Computed values

clean RuAl(110) surface, surface Ru atom (bonded to 6 Al and 4 Ru, and to Al of the adsorbate; level with the adsorbate-free surface's top heavy atom) beside intact adsorbed AlMe2(OiPr), adsorbate coverage of 1.00 per nm²
functional: RPBE ΔSCF on r²SCAN+rVV10 geometries
remark: its lab check passed, but had no case like this; its calibration, in a metal, may not carry over; at best metastable, as a reacted form is lower
Fermi-referenced Ru 3d5/2 XPS binding energy calibrated to a single measured peak: 278.55 eV